Calculated properties

CdSnSeTe (P3m1)
functional: PET-MAD-S 1.6 (machine-learned potential)
lowest optical-branch frequency at the BZ center (negative for an imaginary mode): 43.60 cm^-1

HfZr3S8 (P-4m2)
functional: MACE-MPA-0 (machine-learned potential)
lowest optical-branch frequency at the BZ center (negative for an imaginary mode): -36.01 cm^-1

strontium palladium arsenide (SrPd$_{2}$As$_{2}$) (I4/mmm), at p = 4 GPa
functional: PET-MAD-S 1.6 (machine-learned potential)
lowest optical-branch frequency at the BZ center (negative for an imaginary mode): 37.78 cm^-1

zirconium tin sulfide (ZrSnS$_{4}$) (Cmmm)
functional: PET-OMat-S (machine-learned potential)
lowest optical-branch frequency at the BZ center (negative for an imaginary mode): -40.73 cm^-1

Ag-Ni-Al compound AgNiAl$_{3}$ (R3m)
functional: MACE-MPA-0 (machine-learned potential)
lowest optical-branch frequency at the BZ center (negative for an imaginary mode): 67.91 cm^-1

Ga$_{2}$Al$_{3}$BAs$_{6}$ (P3m1)
functional: PET-OMAD-S (machine-learned potential)
lowest optical-branch frequency at the BZ center (negative for an imaginary mode): 39.24 cm^-1

hcp Y (P6$_{3}$/mmc)
functional: AM05
lowest optical-branch frequency at the BZ center (negative for an imaginary mode): 88.52 cm^-1

Bi$_{4}$O$_{3}$S$_{3}$ (P2/m)
functional: SevenNet-l3i5 (machine-learned potential)
lowest optical-branch frequency at the BZ center (negative for an imaginary mode): -190.6 cm^-1

niobium selenide (NbSe$_{2}$), sheet, biaxial strain ε$_{∥}$ = +0.5%
functional: DFT-PBEsol
lowest optical-branch frequency at the BZ center (negative for an imaginary mode): 128.8 cm^-1

ordered In$_{0.4}$Ga$_{0.6}$P (R3m), at p = 6 GPa
functional: DFT-PBEsol
lowest optical-branch frequency at the BZ center (negative for an imaginary mode): 36.19 cm^-1

NiSi2 (Fm-3m), -4.5% uniaxial strain along [001], other dimensions held
functional: DFT-PBEsol
lowest optical-branch frequency at the BZ center (negative for an imaginary mode): 334.1 cm^-1

Mo2Al2CN3 (P3m1)
functional: MACE-MPA-0 (machine-learned potential)
lowest optical-branch frequency at the BZ center (negative for an imaginary mode): -34.05 cm^-1

NaSi$_{2}$N$_{3}$ (Cmc2$_{1}$), -0.8% strain applied along the [010] axis
functional: DFT-PBEsol
lowest optical-branch frequency at the BZ center (negative for an imaginary mode): 198.9 cm^-1
direction-averaged optical dielectric constant: 4.201
polarization-averaged long-wavelength refractive index: 2.050

cuprite Cu$_{2}$O, -1.2% (111) biaxial strain
functional: DFT-PBEsol
lowest optical-branch frequency at the BZ center (negative for an imaginary mode): 61.12 cm^-1

SnBi2Te4, sheet
functional: PET-OMat-S (machine-learned potential)
lowest optical-branch frequency at the BZ center (negative for an imaginary mode): 24.86 cm^-1

ordered Cd$_{0.2}$Zn$_{0.8}$O (R3m)
functional: SevenNet-0 (machine-learned potential)
lowest optical-branch frequency at the BZ center (negative for an imaginary mode): 40.79 cm^-1

barium tin oxide (Ba$_{3}$Sn$_{2}$O$_{7}$) (I4/mmm)
functional: MACE-MPA-0+D3(BJ) (machine-learned potential)
lowest optical-branch frequency at the BZ center (negative for an imaginary mode): 69.34 cm^-1

sodium gold scandium fluoride (Na$_{2}$AuScF$_{6}$) (Fm$\bar{3}$m)
functional: PET-MAD-S 1.6 (machine-learned potential)
lowest optical-branch frequency at the BZ center (negative for an imaginary mode): -145.2 cm^-1

Au5Bi (R32)
functional: PW91
lowest optical-branch frequency at the BZ center (negative for an imaginary mode): 25.31 cm^-1

hafnium titanium vanadium nitride (HfTi$_{2}$V$_{2}$N$_{5}$) (R3m)
functional: MACE-MPA-0 (machine-learned potential)
lowest optical-branch frequency at the BZ center (negative for an imaginary mode): 87.35 cm^-1

ordered CdSe$_{0.5}$Te$_{0.5}$ (P3m1), -3% (0001) biaxial strain
functional: DFT-PBE
lowest optical-branch frequency at the BZ center (negative for an imaginary mode): 28.95 cm^-1

GeHfO$_{4}$ (F$\bar{4}$3m)
functional: SevenNet-l3i5 (machine-learned potential)
lowest optical-branch frequency at the BZ center (negative for an imaginary mode): -39.92 cm^-1

potassium lanthanum zirconium oxide (KLaZr$_{2}$O$_{6}$) (P4/mmm)
functional: SevenNet-l3i5 (machine-learned potential)
lowest optical-branch frequency at the BZ center (negative for an imaginary mode): -107.4 cm^-1

VMoN2 (P-3m1), +1.5% biaxial strain in the (0001) plane
functional: CHGNet 0.3.0 (machine-learned potential)
lowest optical-branch frequency at the BZ center (negative for an imaginary mode): 56.36 cm^-1